Calculated properties

r²SCAN predicts that Au2GeP2 (Cmcm) (on the lattice of Au2PbP2) (remark: without LO-TO splitting) has a highest phonon wavenumber at q = 0 (without LO–TO splitting) of 520 cm-1.